First-principles data

| compound | symmetry | case | functional | remark | result |
|---|---|---|---|---|---|
| IrPdCuGa | F-43m | -2% (001) biaxial strain | PBEsol | without LO-TO splitting | highest optical phonon frequency at Γ 226 cm^-1 |
| Ca2SnTe3 | Immm | uniaxially strained by -2% along [010] | GLLB-SC | - | calculated minimum direct band gap 1.944 eV |
| Sc3In3TiSe8 | R-3m | - | PET-OMAD-S+D3(BJ) (machine-learned potential) | - | volume 23 Å^3/atom |
| Ca2Fe2Ge2C | C2/m | - | HSE12s | - | calculated VBM–CBM gap 0.0 eV |
| RbAgSc2S4 | P-6m2 | at the lattice parameters of RbKSc2S4 | HLE17 | - | calculated VBM–CBM gap 2.1 eV |
| PtRh2Al4 | Cmmm | - | PBEsol | - | average DOS within approximately ±0.2 eV of the Fermi level 0.328 states/eV per atom; Hill-averaged shear modulus GH 87.74 GPa; polycrystalline Young's modulus (Hill) 225.6 GPa; ν_VRH 0.286; longitudinal sound velocity vl (polycrystalline) 5.989 km/s; transverse sound velocity vt of the polycrystalline aggregate 3.280 km/s |
| Y4SeO3F4 | I4mm | - | SevenNet-0 (machine-learned potential) | - | volume 14 Å^3/atom |
| MgCuAl | I4mm | at the lattice parameters of MgZnAl | HSE06 | doubtful: the k-mesh, or the interpolation on it, may be too coarse | average DOS within approximately ±0.2 eV of the Fermi level 0.300 states/eV per atom; average vF 11.01 10⁵ m/s |
| RbZn5 | P6/mmm | - | r²SCAN | - | average DOS within approximately ±0.2 eV of the Fermi level 0.392 states/eV per atom; direction-averaged Drude plasma frequency 6.202 eV; intraband plasma frequency ωp (E ∥ ab) 4.482 eV; c-axis unscreened plasma energy 8.674 eV; directionally averaged resistivity–mean free path product 11.78 10⁻¹⁶ Ω m²; ab-plane ρ × λ 19.23 10⁻¹⁶ Ω m² |
| HfSn2Se6 | R-3 | +3.6% uniaxial strain along [11-20] | HSE06+D3(BJ) | - | calculated VBM–CBM gap 0.4 eV |
| In4Al2NSbAs4 | Pm | - | r²SCAN+SOC | - | volume 25 Å^3/atom |
| Cu6InSb | P-6m2 | - | r²SCAN | - | basal-plane ρe-ph at 300 K 11.79 micro-ohm cm; ρc (phonon-limited, 300 K) 9.592 micro-ohm cm; electron-phonon coupling strength λ 0.363; electron MFP at 300 K 10.69 nm |